MACE-MPA-0 (machine-learned potential) run on Fe7Co5Ni2 (space group P2/m), +2% uniaxial strain along [001] finished: average volume per atom = 11.7 Å3/atom
SevenNet-0 (machine-learned potential) run on monoclinic Fe3CoB4 (space group Pm) finished: average volume per atom = 7.9 Å3/atom